Calculated properties

crystal  system  theory  remark  final-state Si–O bond length (new bond) [angstrom]
dried amorphous SiO2, with strained, exposed Si and 1.4 free OH per nm²  reaction O-H* + SiH3(NiPr2) → O-SiH3* + HNiPr2 (first ligand exchange), 1.45 nm² supercell  r2SCAN+rVV10  one patch of a glass that a learned potential made  1.64